At the rev-vdW-DF2//r2SCAN+rVV10 level, the reaction N-H* + HfCl4 → N-HfCl3* + HCl at a full inhibitor layer of 1,2-ethanedithiol (bound by ethanedithiol + NH2* → C2H5S2* + NH3; 3.4 per nm²) on amorphous Si3N4 with 4.3 NH2 and 4.3 NH per nm² (1.16 nm² cell) (remark: not checked against measurements; from a constrained structure, not a true saddle; its edge-sharing tetrahedra may be unusually reactive; one patch of a glass that a learned potential made; the reference layer relaxed to a lower form; the slab has a lower form) shows a transition-state energy (relative to the separated reactants) of 0.87 eV, an activation barrier (from the adsorbed state) of 1.95 eV and a shift of the transition-state energy by the inhibitor (inhibited less uninhibited surface, each at its best site) of 1.94 eV. According to rev-vdW-DF2 on r2SCAN+rVV10 geometries, the reaction Si-N + H2O → Si-OH + H-N of one molecule with one Si-N bond in Si2N2O (amorphous) (a single 1.75 Å bond taken as typical, Si under attack has 1 Si–O and 3 Si–N bonds, leaving N bridges 3 Si with angles of 87° and 134° to the attacked bond) (remark: barely checked against measurements; a learned potential made the glass; probably about 0.2 eV too low, to judge by coupled cluster on molecules; the attacked bond doesn't fully break) has a transition-state energy (relative to the free gas and the empty glass) of 2.46 eV. According to r2SCAN+rVV10, the reaction CoCp(CO)2 → Co(C5H5)(CO)* + CO* (CoCp(CO)2 = dicarbonyl(cyclopentadienyl)cobalt) at a full inhibitor layer of butanethiol (bound by BuSH → C4H9S* + ½ H2; 5.7 per nm²) on Ru(0001) (clean surface) (lateral cell area: 1.57 nm²) (remark: not checked against measurements; a spectator ligand has slipped on or left its metal; the inhibitors move aside, over an unknown barrier; the top may be a constrained point on the way into the layer) has a transition-state energy (relative to the separated reactants) of 2.10 eV and an activation barrier (from the adsorbed state) of 2.49 eV. At the r2SCAN+rVV10 level, the reaction RuO4 → RuO3* + O* at a full inhibitor layer of butanoic acid (bound by nPrCOOH → C4H7O2* + ½ H2; 6.1 per nm²), less one molecule per cell, on Cu(111) (clean surface) (lateral cell area: 1.48 nm²) (remark: not checked against measurements; the inhibitors move aside, over an unknown barrier; the top may be a constrained point on the way into the layer) shows a transition-state energy (relative to the separated reactants) of -0.84 eV and a shift of the transition-state energy by the inhibitor (inhibited less uninhibited surface, each at its best site) of 1.97 eV. According to rev-vdW-DF2//r2SCAN+rVV10, the reaction MoCl5 → MoCl4* + Cl* at a full inhibitor layer of pyrrole (bound by pyrrole → C4H4N* + ½ H2; 4.7 per nm²) on bare W(110) (1.48 nm² cell) (remark: not checked against measurements; from a constrained structure, not a true saddle; the top may be a constrained point on the way into the layer) has a transition-state energy (relative to the separated reactants) of -0.32 eV and a shift of the transition-state energy by the inhibitor (inhibited less uninhibited surface, each at its best site) of 5.82 eV. At the optB88-vdW//r2SCAN+rVV10 level, the reaction Mo(NMe2)4 → Mo(NMe2)3* + NMe2* (Mo(NMe2)4 = tetrakis(dimethylamido)molybdenum) at a full inhibitor layer of bis(dimethylamino)dimethylsilane (bound by SiMe2(NMe2)2 → SiC6H17N2* + ½ H2; 2.0 per nm²) on Mo(110) (clean surface) (lateral cell area: 1.54 nm²) (remark: not checked against measurements; an unconfirmed saddle; its electronic state is in doubt; the inhibitors move aside, over an unknown barrier) shows a transition-state energy (relative to the separated reactants) of 1.30 eV, an activation barrier (from the adsorbed state) of 2.02 eV and a shift of the transition-state energy by the inhibitor (inhibited less uninhibited surface, each at its best site) of 5.14 eV. According to HSE06-D3(BJ)//r2SCAN+rVV10 with a CCSD(T) cluster correction, the etch step (*CH2)(*O)2SiF + HF(g) + NH3(g) → (*CH2)(*O)SiF2 + *OH + NH3(g) (HF breaking the Si-O back bond, with NH3 as the proton's relay; CH2 in place of one of the site's O neighbours) on hydroxylated (101) face of α-cristobalite (SiO2) bearing 4.9 Q³ silanols per nm² (periodic slab with a lateral area of 1.63 nm²) (remark: r2SCAN+rVV10 missed its lab check on barriers) has a transition-state energy (relative to the separated reactants) of -0.24 eV and a reverse barrier (from an intermediate) of 0.18 eV. At the r2SCAN on r2SCAN+rVV10 geometries level, the reaction B-O + NH3 → B-NH2 + H-O of one molecule with one B-O bond in Si28B6P4O75 glass (a borophosphosilicate with Si, B and P in the atomic proportions 14:3:2) (local environment of one typical 1.35 Å bond: 3 O around the attacked B, 1 B and 1 Si around the departing O, with a 149° bond angle at the latter) (remark: barely checked against measurements; the glass is a bond-switching model; probably about 0.2 eV too low, to judge by coupled cluster on molecules) shows a transition-state energy (relative to the free gas and the empty glass) of 1.23 eV. According to optB88-vdW//r2SCAN+rVV10, the reaction [C2H3O2]* + Ru(EtCp)2 → EtCp* + [C2H3O2]Ru(EtCp)* (Ru(EtCp)2 = bis(ethylcyclopentadienyl)ruthenium) at a full inhibitor layer of acetic acid (bound by AcOH + OH* → C2H3O2* + H2O; 5.6 per nm²), less one molecule per cell, on Cu2O(100) with a bridging OH density of 5.6 nm⁻², as a model of the native oxide on Cu (lateral cell area: 1.43 nm²) (remark: not checked against measurements; from a constrained structure, not a true saddle; the constraint may raise the top) has a transition-state energy (relative to the separated reactants) of 2.61 eV and an activation barrier (from the adsorbed state) of 3.55 eV. According to optB88-vdW//r2SCAN+rVV10, the reaction O-H* + AlMe3 → O-AlMe2* + CH4 (AlMe3 = trimethylaluminium) at a full inhibitor layer of bis(dimethylamino)dimethylsilane (bound by SiMe2(NMe2)2 + H* → SiC4H12N* + C2H7N; 1.8 per nm²), less one molecule per cell, on OH-terminated amorphous Al2O3 (7.2 OH nm⁻²) (lateral cell area: 1.11 nm²) (remark: not checked against measurements; one patch of a glass that a learned potential made; the slab has a lower form) has a transition-state energy (relative to the separated reactants) of -0.95 eV, an activation barrier (from the adsorbed state) of 0.80 eV, a shift of the transition-state energy by the inhibitor (inhibited less uninhibited surface, each at its best site) of 0.53 eV, a reaction energy (from the separated reactants to the adsorbed products) of -3.01 eV and a reaction energy (from the separated reactants to the separated products) of -2.67 eV. According to rev-vdW-DF2 on r2SCAN+rVV10 geometries, the reaction Ge-O + HF → Ge-F + H-O of one molecule with one Ge-O bond in amorphous GeO2 (lowest found in a search over such bonds) (remark: barely checked against measurements; a learned potential made the glass; probably about 0.2 eV too low, to judge by coupled cluster on molecules; the attacked bond doesn't fully break) has a transition-state energy (relative to the free gas and the empty glass) of -0.12 eV. At the rev-vdW-DF2//r2SCAN+rVV10 level, the reaction CoCp2 → C10H9Co* + H* (by C-H scission; CoCp2 = bis(cyclopentadienyl)cobalt) at a full inhibitor layer of bis(dimethylamino)dimethylsilane (bound by SiMe2(NMe2)2 → SiC6H17N2* + ½ H2; 0.7 per nm²) on Co(0001) (clean surface) (lateral cell area: 1.47 nm²) (remark: not checked against measurements; its electronic state is in doubt) shows a transition-state energy (relative to the separated reactants) of -0.92 eV, an activation barrier (from the adsorbed state) of 0.12 eV and a shift of the transition-state energy by the inhibitor (inhibited less uninhibited surface, each at its best site) of 0.13 eV. According to HSE06-D3(BJ)//r2SCAN+rVV10, the reaction O-H* + Hf(MeCp)2Me(OMe) → O-Hf(MeCp)2Me* + MeOH (Hf(MeCp)2Me(OMe) = methoxo(methyl)bis(methylcyclopentadienyl)hafnium) at a full inhibitor layer of acetylacetone (enol) (bound by Hacac + OH* → C5H7O2* + H2O; 3.3 per nm²) on OH-terminated amorphous HfO2 (6.7 OH nm⁻²) (lateral cell area: 1.19 nm²) (remark: not checked against measurements; a higher saddle may lie on the way; a lower path may exist; a spectator ligand has slipped on or left its metal; a surface atom is drawn up, over an unknown barrier; an unconfirmed saddle; one patch of a glass that a learned potential made) has a transition-state energy (relative to the separated reactants) of 2.49 eV, an activation barrier (from the adsorbed state) of 3.30 eV and a shift of the transition-state energy by the inhibitor (inhibited less uninhibited surface, each at its best site) of 3.34 eV. At the r2SCAN+rVV10 level, the reaction O-H* + HfCl4 → O-HfCl3* + HCl at a full inhibitor layer of butylphosphonic acid (bound by BuPO3H2 + OH* → PC4H10O3* + H2O; 3.4 per nm²), less one molecule per cell, on OH-terminated amorphous TiO2 (4.1 OH nm⁻²) (lateral cell area: 1.46 nm²) (remark: not checked against measurements; from a constrained structure, not a true saddle; one patch of a glass that a learned potential made; the products lie above the transition state; the reference layer relaxed to a lower form) shows a transition-state energy (relative to the separated reactants) of 0.52 eV and a shift of the transition-state energy by the inhibitor (inhibited less uninhibited surface, each at its best site) of 1.99 eV. According to rev-vdW-DF2//r2SCAN+rVV10, the reaction Mo(NtBu)2(NMe2)2 → Mo(NtBu)2(NMe2)* + NMe2* (Mo(NtBu)2(NMe2)2 = bis(tert-butylimido)bis(dimethylamido)molybdenum) at a full inhibitor layer of acetylacetone (enol) (bound by Hacac → C5H7O2* + ½ H2; 3.4 per nm²), less one molecule per cell, on bare (100) face of TiN (lateral cell area: 1.78 nm²) (remark: not checked against measurements; an unconfirmed saddle) has a transition-state energy (relative to the separated reactants) of 1.95 eV, an activation barrier (from the adsorbed state) of 2.51 eV and a shift of the transition-state energy by the inhibitor (inhibited less uninhibited surface, each at its best site) of 4.13 eV. At the r2SCAN+rVV10 level, the reaction La-O + NH3 → La-NH2 + H-O of one molecule with one La-O bond in LaAlO3 (amorphous) (one representative bond of length 2.33 Å between the attacked La (bound to 7 O) and the departing O (bound to 1 Al and 2 La, at 98° and 131° to the bond)) (remark: barely checked against measurements; a learned potential made the glass; other bonds change too; probably about 0.2 eV too low, to judge by coupled cluster on molecules; the search is unsure in glasses with a metal) shows a transition-state energy (relative to the free gas and the empty glass) of 1.69 eV and an activation barrier (from the molecule's lowest state beside the bond) of 0.24 eV.